Computed values

Formula	Case	Method	Remark	Result
amorphous Si3N4 with 4.3 NH2 and 4.3 NH per nm²	reaction BuNH2 → C4H11N* (in which the surface's N-Si bond parts; BuNH2 = butylamine), 1.16 nm² cell	rev-vdW-DF2//r2SCAN+rVV10	not checked against measurements; its edge-sharing tetrahedra may be unusually reactive; one patch of a glass that a learned potential made; other bonds change too; the slab has a lower form	ΔE$_{rxn}$ (separated reactants → adsorbed products, surface annealed) -1.39 eV
bare W(110)	reaction [C2H5S]* + Mo(CO)6 → [C2H5S]Mo(CO)5* + CO at a full inhibitor layer of ethanethiol (bound by EtSH → C2H5S* + ½ H2; 6.1 per nm²), less one molecule per cell,, 1.48 nm² cell	r2SCAN+rVV10	not checked against measurements; other bonds change too	ΔE$_{rxn}$ (separated reactants → adsorbed products) -0.19 eV; ΔE$_{rxn}$ (separated reactants → separated products) -0.17 eV
bare Ru(0001)	reaction CH3O3S* → CH3* + O3S* at a full inhibitor layer of methanesulfonic acid (bound by MeSO3H → CH3SO3* + ½ H2; 5.7 per nm²), 1.57 nm² cell	rev-vdW-DF2//r2SCAN+rVV10	r2SCAN+rVV10 missed its lab check on layers' densities and losses; a product that is written as adsorbed lies loose; the products may lie far above their lowest places	ΔE$_{r}$ (products adsorbed on the surface) 1.05 eV
otherwise H-terminated Si(001)-(2×1) with one As atom as the dimer partner of the first atom	reaction Cl* + H* → HCl(g) (recombinative desorption) at neighbouring atoms of two dimers in one row (Si-Cl and Si-H), As with no H attached, in-plane cell area 2.36 nm2	rev-vdW-DF2//r2SCAN+rVV10	not checked against measurements	ΔE to the non-interacting products (reaction energy) 3.14 eV
surface reaction CH$_{3}$OH(ads) + F(ads) → CH$_{3}$O(ads) + HF(ads) on Mo(111)	-	optB88-vdW//rev-vdW-DF2	not checked against measurements	surface reaction energy ΔE, each adsorbate in its own cell 0.44 eV
surface reaction CH$_{2}$CNCH(ads) + O(ads) → CHCNCH(ads) + OH(ads) on Ir(111)	-	rev-vdW-DF2	not checked against measurements	surface reaction energy ΔE, each adsorbate in its own cell 0.03 eV
reaction chd* → cyclo[CH2CHCHCHCHCH]* + H* on Si-terminated C54-TiSi2(111)	chd: 1,3-cyclohexadiene	optB88-vdW//rev-vdW-DF2	not checked against measurements	surface reaction energy ΔE, each adsorbate in its own cell 0.20 eV
RuAl(110) with 1.0 Cl per nm² on its terrace	etch step *AlCl + *Cl → AlCl2(g) (the Al is an adatom, and takes Cl from the terrace), 1.00 nm^2 surface supercell	r2SCAN+rVV10	not checked against measurements; r2SCAN+rVV10's magnetism here may be an artefact	reaction energy to the adsorbed products, before desorption 0.27 eV
a-SiC:H (42 at.% H, Si$_{40}$C$_{44}$H$_{60}$)	reaction Si-C + NH3 → Si-NH2 + H-C of one molecule with one Si-C bond, at a representative 1.88 Å Si–C bond, with the attacked Si coordinated by 4 C, and the leaving C by 2 H and 2 Si at 107°, 108° and 111° to that bond	PBE0-D3(BJ) on r2SCAN+rVV10 geometries	the same calculation in r2SCAN+rVV10 missed its lab check on reaction energies; the glass is a bond-switching model	reaction energy relative to the gas-phase molecule and the pristine glass (negative = exothermic) 1.22 eV
surface reaction Ta(CH$_{3}$)$_{3}$Cl* + AlH(CH$_{3}$)$_{2}$Cl* ⟶ TaH(CH$_{3}$)$_{3}$Cl* + Al(CH$_{3}$)$_{2}$Cl* on the Al-terminated Al$_{3}$Ta(110) slab	-	r2SCAN+rVV10//rev-vdW-DF2	this method puts whole depositions too far uphill	surface reaction energy ΔE, each adsorbate in its own cell -0.33 eV
a-SiO2 slab with 4.1 OH per nm² following Mo(CO)6 → Mo(CO)5(ads) + CO(g)	reaction Mo(CO)5* + H2 → Mo(CO)4(H2)* + CO, 1.45 nm² cell	optB88-vdW//r2SCAN+rVV10	not checked against measurements; one patch of a glass that a learned potential made; the slab has a lower form	ΔE$_{rxn}$ (separated reactants → adsorbed products) 0.83 eV; ΔE$_{rxn}$ (separated reactants → separated products) 1.02 eV; desorption energy of the gaseous by-product 0.18 eV
a-HfO$_{2}$ with a surface OH coverage of 6.7 per nm²	reaction [C6H6N]* + Hf(MeCp)2Me2 → Me* + [C6H6N]Hf(MeCp)2Me (Hf(MeCp)2Me2 = dimethylbis(methylcyclopentadienyl)hafnium) at a full inhibitor layer of aniline (bound by aniline + OH* → C6H6N* + H2O; 4.2 per nm²), simulation cell cross-section 1.19 nm²	ωB97M-V//r2SCAN+rVV10	not checked against measurements; one patch of a glass that a learned potential made	ΔE$_{rxn}$ (separated reactants → adsorbed products) -0.86 eV; ΔE$_{rxn}$ (separated reactants → separated products) 0.49 eV
the reaction SiF3* → SiF2* + F* on Si-terminated TaSi2(10-12)	-	r2SCAN+rVV10//rev-vdW-DF2	not checked against measurements	surface reaction energy ΔE, each adsorbate in its own cell 0.50 eV
bare GaSb(110)	reaction In (adatom) + Ga (top layer) → In (top layer) + Ga (adatom) (an adatom's exchange into the top layer), periodic surface cell, 1.58 nm²	rev-vdW-DF2//r2SCAN+rVV10	not checked against measurements	energy of reaction 0.26 eV
cleavage of one H atom from adsorbed CH$_{3}$NH$_{2}$ to form CH$_{3}$NH* and H* on the Sc/Si termination of ScSi(010) (axes chosen so that c < a < b)	-	r2SCAN+rVV10//rev-vdW-DF2	not checked against measurements; the program warned about an electronic state	surface reaction energy ΔE, each adsorbate in its own cell -0.61 eV
reaction CHCC* → CH* + C2* on Ni-terminated δ-Ni$_{2}$Si(100) (axes b < a < c)	-	RPBE//rev-vdW-DF2	not checked against measurements	surface reaction energy ΔE, each adsorbate in its own cell 0.47 eV
Si$_{0.5}$Ge$_{0.5}$(100) 2×1 with a single H bonded to each dimer atom	etch step (*Si)2(*SiH)GeF + HF(g) + H2O(g) → (*Si)(*SiH)GeF2 + *SiH + H2O(g) (HF breaking the Ge-Si back bond, with H2O as the proton's relay), four-coordinate germanium site, initial bond distances 1.76 Å to fluorine and 2.40, 2.41 and 2.45 Å to silicon, 1.22 nm² cell	ωB97M-V//r2SCAN+rVV10	not checked against measurements; one random arrangement of the alloy; other bonds change too	ΔE$_{rxn}$ (separated reactants → separated products) -0.12 eV; ΔE$_{rxn}$ (separated reactants → adsorbed products, before desorption) -0.50 eV; product desorption energy 0.38 eV
otherwise H-terminated Si(001)-(2×1)	reaction SiH3* → SiH* + H2(g) (elimination from an adsorbed fragment; the group's H leaves with one of its own H atoms) at the two atoms of one dimer (Si-SiH3 and Si-H), periodic surface cell, 2.36 nm²	HSE06-D3(BJ)//r2SCAN+rVV10	not checked against measurements	ΔE to the non-interacting products (reaction energy) 2.08 eV; reaction energy to the adsorbed products, before desorption 2.00 eV; desorption energy of the gaseous product 0.08 eV
splitting of surface-bound OH into hydrogen and oxygen adatoms on the (111) face of rhodium already carrying 6.0 CH$_{3}$C per square nanometer	cell cross-section 1.01 nm^2	optB88-vdW//rev-vdW-DF2	not checked against measurements	surface reaction energy ΔE, each adsorbate in its own cell -0.13 eV
bond-breaking step that turns adsorbed AlH(CH$_{3}$) into adsorbed Al(CH$_{3}$) plus hydrogen adatom on Al/Rh-terminated RhAl(110)	-	rev-vdW-DF2	this method puts whole depositions too far uphill; a bond is so stretched that an adsorbate may be little more than its pieces	surface reaction energy ΔE, each adsorbate in its own cell -0.08 eV
a-Ta$_{2}$O$_{5}$ with a surface OH coverage of 4.7 per nm²	reaction HfCpCl3 → Hf(C5H5)Cl2* + Cl* (HfCpCl3 = trichloro(cyclopentadienyl)hafnium), simulation cell cross-section 1.27 nm²	ωB97M-V//r2SCAN+rVV10	not checked against measurements; one patch of a glass that a learned potential made; the slab has a lower form	ΔE$_{rxn}$ (separated reactants → adsorbed products) -1.82 eV
reaction cyclo[CH2CHCHCHCHCH]* → C6H6* + H* on Al-terminated γ-TiAl(110)	-	rev-vdW-DF2	not checked against measurements	surface reaction energy ΔE, each adsorbate in its own cell -0.85 eV
NiAl(110) with 9.7 F per nm² on its terrace	etch step *NiF + *F → NiF2(g) (the Ni is an adatom, and takes F from the terrace), 0.92 nm^2 surface supercell	r2SCAN+rVV10	not checked against measurements	ΔE$_{rxn}$ with the product adsorbed in its lowest-energy form found -0.25 eV
β-Ga$_{2}$O$_{3}$(010) slab with a fluorinated surface holding 11.6 F per nm²	ligand transfer F* + HI → I* + HF, which hands I to a top Ga atom (originally bonded to 3 F and 2 O), 1.37 nm^2 surface supercell	ωB97M-V//r2SCAN+rVV10	not checked against measurements; the ligand ends on another atom; the surface is metastable, as it has a lower form	ΔE$_{rxn}$ (separated reactants → separated products) -0.60 eV; product desorption energy 0.69 eV